{"formula": "CoPt7", "sg": "Fm-3m", "xc": "MS0", "remark": "doubtful: the cell isn't fully relaxed", "D(E) averaged from about 0.2 eV below to about 0.2 eV above EF [states/eV per atom]": 1.366, "spin polarisation near the Fermi level [%]": -33.91, "largest atomic spin magnetic moment [μ_B]": 2.308}
{"formula": "Fe3CoPdMn", "sg": "P3m1", "case": "20 GPa", "xc": "DFT (LDA)", "D(E) averaged from about 0.2 eV below to about 0.2 eV above EF [states/eV per atom]": 1.509, "spin polarisation near the Fermi level [%]": -3.66, "largest atomic spin magnetic moment [μ_B]": 2.362}
{"formula": "τ-MnAl", "sg": "P4/mmm", "experiment": "MnAl (τ, P4/mmm): ordered moment = 1.94 μB (for Mn)", "xc": "r2SCAN+SOC", "D(E) averaged from about 0.2 eV below to about 0.2 eV above EF [states/eV per atom]": 0.516, "largest atomic spin magnetic moment [μ_B]": 2.829, "maximum magnitude of the site-projected orbital moment [μ_B]": 0.013}
{"formula": "BeHgCuS3", "sg": "Imm2", "xc": "DFT (LDA)", "D(E) averaged from about 0.2 eV below to about 0.2 eV above EF [states/eV per atom]": 0.374}
{"formula": "Ni2CuSn", "sg": "Fm-3m", "case": "+4.5% shear strain between [110] and [001]", "xc": "r2SCAN+rVV10", "D(E) averaged from about 0.2 eV below to about 0.2 eV above EF [states/eV per atom]": 0.513, "mean magnitude of the group velocity on the Fermi surface [10⁵ m/s]": 6.457, "energy relative to the unstrained structure [meV per atom]": 8.284, "tangential stress [GPa]": 4.649}
{"formula": "SrIrO3", "sg": "Imma", "xc": "DFT-PBEsol", "D(E) averaged from about 0.2 eV below to about 0.2 eV above EF [states/eV per atom]": 0.723}
{"formula": "InGa3PBi3", "sg": "Pmm2", "xc": "DFT-PBEsol", "D(E) averaged from about 0.2 eV below to about 0.2 eV above EF [states/eV per atom]": 0.139}
{"formula": "Hf4TiTa", "sg": "Amm2", "xc": "WC", "D(E) averaged from about 0.2 eV below to about 0.2 eV above EF [states/eV per atom]": 1.725}
{"formula": "Co3Rh5", "sg": "P4/mmm", "case": "same cell size and shape as Co3Pd5", "xc": "DFT (LDA)", "D(E) averaged from about 0.2 eV below to about 0.2 eV above EF [states/eV per atom]": 1.673, "spin polarisation near the Fermi level [%]": 0.30, "largest atomic spin magnetic moment [μ_B]": 1.567}
{"formula": "AuPd4NiSn2", "sg": "Amm2", "xc": "DFT-r2SCAN", "D(E) averaged from about 0.2 eV below to about 0.2 eV above EF [states/eV per atom]": 0.431}
{"formula": "Cr4Ru", "sg": "I4/m", "xc": "DFT-PBEsol", "D(E) averaged from about 0.2 eV below to about 0.2 eV above EF [states/eV per atom]": 1.152}
{"formula": "Ti4FeRh", "sg": "P4/mmm", "case": "-1.5% uniaxial deformation along [110]", "xc": "DFT-r2SCAN", "D(E) averaged from about 0.2 eV below to about 0.2 eV above EF [states/eV per atom]": 0.748, "energy relative to the unstrained structure [meV per atom]": 2.165, "uniaxial normal stress (compression negative) [GPa]": -2.767}
{"formula": "Ti2InSi", "sg": "P4/mmm", "case": "same cell size and shape as Ti2InGa", "xc": "DFT-HSE06", "D(E) averaged from about 0.2 eV below to about 0.2 eV above EF [states/eV per atom]": 0.294, "mean magnitude of the group velocity on the Fermi surface [10⁵ m/s]": 5.791}
{"formula": "NiTlTe", "sg": "C2/m", "xc": "DFT-HSE06", "D(E) averaged from about 0.2 eV below to about 0.2 eV above EF [states/eV per atom]": 0.229}
{"formula": "Y3Ni2MnAl3", "sg": "P-62m", "case": "biaxial ε∥ = -2.25%, (0001) plane", "xc": "DFT-r2SCAN", "D(E) averaged from about 0.2 eV below to about 0.2 eV above EF [states/eV per atom]": 0.588, "spin polarisation near the Fermi level [%]": 13.95, "largest atomic spin magnetic moment [μ_B]": 3.202}
{"formula": "PuPt2Si2", "sg": "P4/nmm", "case": "biaxial ε∥ = +1.5%, (001) plane", "xc": "PBEsol+SOC", "remark": "not the ground state", "D(E) averaged from about 0.2 eV below to about 0.2 eV above EF [states/eV per atom]": 1.628, "largest atomic spin magnetic moment [μ_B]": 4.604, "maximum magnitude of the site-projected orbital moment [μ_B]": 2.938}